crystal & space group & system & functional & result \\
\hline
Cs$_4$Li$_3$AgTi$_2$Te$_8$ & C2 & - & GGA-PBEsol & average electron effective mass 1.89 mₑ \\
ScAu$_6$Zn & Cm & - & GGA-PBEsol & calculated density 15.82 g/cc; average distance from each atom to its closest neighbor 2.840 angstrom; lattice parameter a 11.56 angstrom; unit cell dimension b 8.138 angstrom; length of lattice vector c 9.170 angstrom; angle between the a and c axes of the conventional cell 109.4 ° \\
SrPdZnAs2 & I-4m2 & - & PET-MAD-S 1.6 (machine-learned potential) & B$_0$ 68 GPa \\
In2AlAsSb2 & F222 & +3% uniaxial strain along [001], other dimensions held & r²SCAN & average distance from each atom to its closest neighbor 2.842 angstrom; shortest center-to-vertex distance in the In coordination polyhedron 2.867 angstrom; longest In–X distance (X = first-shell neighbor) 3.202 angstrom \\
Sr2CdPBi & Cmc21 & - & MACE-MPA-0+D3(BJ) (machine-learned potential) & E$_f$ -0.8 eV/atom \\
Sr$_2$RuAlSe$_6$ & Fm$\bar{3}$m & - & MS2 & near-Fermi-level density of states (DOS, window half-width ≈ 0.2 eV) 0.601 states/eV per atom; spin polarization ratio near the Fermi energy -20.98 %; highest spin magnetic moment among all atomic sites 1.045 Bohr magnetons \\
Rb3RhH6 & Fm-3m & - & r²SCAN & B$_0$ 25 GPa \\
MgLaPtIn$_3$ & Pmma & -4.5% biaxial strain in (001), no Poisson relaxation & MACE-MPA-0 (machine-learned potential) & strain energy 53.20 meV atom⁻¹; mean in-plane normal stress in the tension-positive convention -8.940 GPa \\
LuCr2AlO6 & R3 & on the lattice of ScCr2AlO6 & HSE & VRH shear modulus G 113.0 GPa; Hill-averaged Young's modulus 295.4 GPa; elastic stiffness coefficient c$_{11}$ 418.9 GPa; elastic stiffness coefficient c$_{12}$ 214.4 GPa; elastic stiffness coefficient c$_{13}$ 175.2 GPa; elastic stiffness coefficient c$_{33}$ 348.2 GPa \\
MgZrN$_2$ & I4$_1$/amd & - & BEEF-vdW & B$_0$ 184 GPa \\
Hf$_2$Si$_5$C$_4$Ge$_3$ & R3m & pressure: 1 GPa & r²SCAN & near-Fermi-level density of states (DOS, window half-width ≈ 0.4 eV) 0.260 states/eV per atom \\
Li$_3$AgH$_4$Se$_4$ & P2 & - & HLE17 & calculated min. direct gap 3.385 eV \\